Computed values

With SevenNet-l3i5 (machine-learned potential), we obtain for the Ge_As defect (next to 1 Al and 3 Ga) in GaAl5As3Sb3 (P3m1) (1 of 12 replaced) a substitutional energy of 0.71 eV.

With DFT-r2SCAN, we obtain for the Al_Zn defect (3-fold site) in Y2Zn5Si (yttrium zinc silicide) (P2_1/m) (1 of 20 replaced) a substitutional energy of -0.18 eV.

Calculations on the Cl_Se defect (site 4 of 5) in Zr2Pt3Se10 (zirconium platinum selenide) (P-3m1) (1 of 30 replaced) with HSE06+D3(BJ) yield a substitutional energy of -0.40 eV.

Calculations on the Co_Te defect (site 3 of 3) in alpha-arsenic telluride (1 of 18 replaced) with PET-OMat-S (machine-learned potential) (remark: doubtful: it includes the strain energy of another functional's geometry) yield a substitutional energy of 1.62 eV.

Calculations on the Ta_W defect (site 1 of 2) in W2VSnS8 (tungsten vanadium tin sulfide) (Cm) (1 of 4 replaced) with MACE-MPA-0 (machine-learned potential) (remark: doubtful: it includes the strain energy of another functional's geometry) yield a substitutional energy of -1.04 eV.

With AM05, we obtain for the Au_Pt defect in Pt2Si3 (platinum silicide) (P6_3/mmc) (1 of 16 replaced) (remark: doubtful: it includes the strain energy of another functional's geometry) a substitutional energy of 1.74 eV.

Calculations on vanadium substituting for yttrium in tetragonal yttrium disilicide (1 of 10 replaced) with MACE-MPA-0 (machine-learned potential) yield a substitutional energy of 3.22 eV.

With DFT-PBEsol, we obtain for the Si_As defect in SrAsH (P2_1/m) (1 of 16 replaced) a substitutional energy of 2.02 eV.

Calculations on Ge substituting for Ga (next to 3 N) in Ga3Al3N2P4 (Pm) (1 in 6) with PBEsol+D3 (remark: doubtful: it includes the strain energy of another functional's geometry) yield a substitutional energy of 1.52 eV.

Calculations on the Al_Si defect (site 1 of 3) in NbTi5Si6 (niobium titanium silicide) (Immm) (1 of 12 replaced) with SOGGA (remark: doubtful: it includes the strain energy of another functional's geometry) yield a substitutional energy of 0.43 eV.

Calculations on the Au_Ge defect in GeAs2Te4 (R-3m) (1 of 4 replaced) with mBEEF (remark: doubtful: it includes the strain energy of another functional's geometry) yield a substitutional energy of 0.23 eV.

With DFT-HSE06, we obtain for the Al_Fe defect in Fe-Pt-Ni compound Fe2PtNi (I4/mmm) (1 of 16 replaced) (remark: doubtful: it includes the strain energy of another functional's geometry) a substitutional energy of -1.41 eV.